DFT results

1. Ti2SiGe (Pmma), biaxially strained by +4.5% in the (100) plane: PET-MAD-S 1.6 (machine-learned potential) (remark: doubtful: it relaxed to a cell whose proportions differ from the given one's by over 8%) energy relative to the unstrained cell 9.417 meV/atom, mean in-plane stress, positive in tension 1.773 GPa